Computed values

An O atom (bonded to 1 In, 1 Ga and 2 Zn; 3.64 Å from the defect) at an O vacancy holding two H (charge +2; as one H on metal and a hydroxyl; the missing O was bonded to 1 In, 1 Ga and 2 Zn; nearest metals Ga at 1.8 Å, Zn at 2.1 Å, In at 2.3 Å, Zn at 2.5 Å and Zn at 3.3 Å) in amorphous InGaZnO4 (cooled at 270 K/ps) was studied in r²SCAN (remark: not checked against measurements; a learned potential made the glass; without the cell's charged background, about 0.2 eV higher per unit of positive charge; with the core hole its sign may differ), where its initial-state O 1s binding-energy shift (relative to its element's mean in the defect-free film) equals -0.22 eV and its initial-state O 1s binding-energy shift (relative to the same atom without the defect) equals -0.25 eV.